Calculated properties

crystal	symmetry	functional	ε(0)
Ba2CdO3	C2/c	DFT (PBEsol)	23.0